DFT results

- bare RuAl(110), Ru atom (bonded to 7 C, and to 2 Al and 2 Ru of the surface) of intact adsorbed Ru(EtCp)2, coverage 1.00 per nm²: PBEsol ΔSCF on r2SCAN+rVV10 geometries (remark: its lab check passed, but had no case like this; partly dissociated, with a bond stretched by over 18%; at best metastable, as a reacted form is lower; less sure for a transition metal in a compound) Ru 3d5/2 BE shift from the substrate signal 0.96 eV